Computed values

Q: What does LAK give for the Co-Ni-In compound CoNiIn (space group P3m1, #156)?
A: The average DOS within approximately ±0.2 eV of the Fermi level is 0.503 states/eV per atom, the degree of spin polarisation around E_F is -36.90 % and the maximum atom-resolved spin moment is 1.616 μB.

Q: What does DFT (LDA) give for the Rh-Co compound RhCo (space group P3m1, #156) (remark: not the ground state)?
A: The average DOS within approximately ±0.2 eV of the Fermi level is 1.352 states/eV per atom, the average band velocity magnitude at E_F is 2.881 10⁵ m/s, the degree of spin polarisation around E_F is -9.43 % and the maximum atom-resolved spin moment is 1.660 μB.